Simulation summary

* As2S2Se, atomically thin sheet: r²SCAN (remark: doubtful: it includes the strain energy of another functional's geometry) ΔE_mix vs. isostructural 2D As2S3 and 2D As2Se3 5.065 meV per atom